Compound, System, Method, Shortest nonbonded Ge···Cl distance between adsorbate Ge and surface Cl [Å], Maximum change in Ge–H bond length upon adsorption [Å]
GeH4 on the 2×1 reconstructed Si(100) surface terminated by one Cl per dimer atom, "coverage 0.85 × 10¹⁴ cm⁻², molecular state", r²SCAN+rVV10, 3.69, 0.002